Formula, Space group, System, Theory, Remark, Result
TaW(010), "Cmmm, no. 65", 6.9 Å film, PBE, -, surface energy γ 2.83 J m⁻²
rhombohedral CrCl3, R-3, -, r²SCAN+rVV10, doubtful, electron effective mass m* 2.66 mₑ